SnSi2Ge3 (space group Cc), (001) biaxial strain, ε = +0.75% by HSE06@PBE => theoretical energy gap 0.9 eV
HfMo2N3 (space group C2/m), C2/m order with 33% unlike pairs by WC => average DOS within approximately ±0.4 eV of the Fermi level 0.370 states/eV per atom